Calculated properties

With r2SCAN, we obtain for C on Si's site next to Si on C's site in 4H-SiC (P63mc) (4H polytype, charge +1, Cs symmetry) a mean distance from C to 3 C neighbours (for the defect's C, 96-site cell, one k-point) of 1.658 Å, a bond length Si-C (at the defect, 96-site cell, one k-point) of 1.840 Å and a net spin moment of 1 μB.